According to HISS+SOC, intermetallic ThNiAl (No. 189) has a computed band gap of 0.00 eV.

According to DFT-HSE06, the (100) surface of hafnium ruthenium silicide HfRu2Si2 (No. 139) (4.0 Å film) (remark: doubtful: it includes the strain energy of another functional's geometry) has a surface energy of 2.52 J/m2.

At the MS1 level, a neutral tellurium vacancy (VTe) (site 2 of 3) in HfSe3Te3Zr2 (No. 156) (36-atom cell) shows a density of states within about 0.4 eV of the Fermi level of 0.321 states/eV per atom.

According to PET-OMAD-S (machine-learned potential), intermetallic Rh2ZnIn5 (No. 84) has a formation energy of -0.32 eV/atom.

According to N12-SX, the (110) surface of CdPo (No. 216) (7.1 Å film) has an electron affinity of 3.52 eV.

According to CHGNet 0.3.0+D3(BJ) (machine-learned potential), Ga2STe (No. 164) has a volume of 24.3 Å³/atom.

According to DFT-HSE06, phosphorus on the sulfur site (PS) in BCu2InS4 (No. 82) (1 in 20) has a computed widest gap near the Fermi level of 1.499 eV, a computed gap between filled and empty levels of 0.629 eV, a net spin moment of the cell of 1 μB and a largest spin moment on one atom of 0.203 μB.

At the DFT-PBEsol level, the (100) surface of barium iridium arsenide BaIr2As2 (No. 139) (4.0 Å film) shows a surface energy of 1.05 J/m2.

According to DFT-HSE06, the (110) surface of intermetallic MnFe2PtNi2 (No. 99) (7.4 Å film) (remark: not the ground state) has a work function of 4.52 eV.

According to DFT-r2SCAN, a (010)-cut slab of chromium oxide Cr2O3 (about 8 Å thick, with V for the outermost Cr) has a net magnetic moment of 1.00 μB/atom.

At the BEEF-vdW level, a (10-10) film of Fe6Co5Ni (about 10 Å thick ({211} on the underlying cubic axes), with Ru for the outermost Fe) (remark: doubtful: the cells may differ in a second way, such as a distortion that only some of them made, so their differences needn't come from the stated change) shows a net magnetic moment of 2.00 μB/atom.

According to DFT-PBEsol, the (100) surface of magnesium iridium phosphide MgIrP (No. 62) (12.7 Å film) has a work function of 4.51 eV.

According to DFT-r2SCAN, intermetallic RbNa2Au3Bi2 (No. 166) has a lattice constant a of 5.910 Å and a lattice constant c of 22.44 Å.

According to MS-B86bl, oxygen on the nitrogen site (ON) in B3CaN6Sr4 (No. 229) (1 in 12) has a density of states within about 0.4 eV of the Fermi level of 0.129 states/eV per atom.

According to HSE03, intermetallic Ti5Sn3 (No. 193) has a density of states within about 0.4 eV of the Fermi level of 0.597 states/eV per atom.

At the PET-MAD-S 1.6 (machine-learned potential) level, intermetallic Nb2TaV2Al (No. 12) shows a transverse speed of sound in a polycrystal of 2.871 km/s and an elastic Debye temperature of 375.3 K.